{"formula": "Hf₂TiC₃", "sg": "Immm", "xc": "SevenNet-l3i5 (machine-learned potential)", "energy of formation [eV/atom]": -0.93}